InGaZnO₄ in a low-density amorphous state at 5.53 g/cm³, O atom (bonded to 4 Zn; to 5 Zn without the defect; 3.47 Å from the defect) at an O vacancy (charge +2; the missing O was bonded to 1 In, 1 Ga and 1 Zn; nearest metals Ga at 1.8 Å, Zn at 1.8 Å, In at 2.2 Å, Zn at 2.8 Å and Zn at 3.3 Å) / DFT-r2SCAN (remark: not checked against measurements; a learned potential made the glass; without the cell's charged background, about 0.2 eV higher per unit of positive charge; with the core hole its sign may differ) / initial-state ΔBE(O 1s) vs. the O mean in the defect-free film 0.06 eV / ΔE_B(O 1s, initial state) with respect to the same site in the defect-free cell -0.32 eV